Calculated properties

r²SCAN gives Ba2CaPbF8 (I4/mmm) a net moment of 0.00 μB/atom. strained cells' stresses (r²SCAN+rVV10) gives tetragonal silver(I) iodide a longitudinal modulus, as AMSET was given it of 26 GPa. r²SCAN gives Li2ScCu2As2 (R-3m) a phonon-limited resistivity at 300 K along the best direction in r2SCAN of 41.28 μΩ cm, a ratio of the highest to the lowest resistivity by direction in r2SCAN of 1.15, a phonon-limited resistivity at 77 K by Ziman's formula in r2SCAN of 8.55 μΩ cm, a rise of the phonon-limited resistivity with temperature at 300 K in r2SCAN of 0.354 % per K, a Drude lifetime of the electrons at 300 K in r2SCAN of 7.7 fs and a plasma energy in r2SCAN of 3.84 eV. r²SCAN gives molybdenum(VI) oxide (MoO3) (P31c) a hydrostatic piezoelectric coefficient of 31.2 pC/N, a least principal strain coefficient in a field along the polar axis of -12.5 pC/N, a largest piezoelectric shear coefficient of 73.0 pC/N and a largest coupling of a shear thickness vibration of 58.0 %.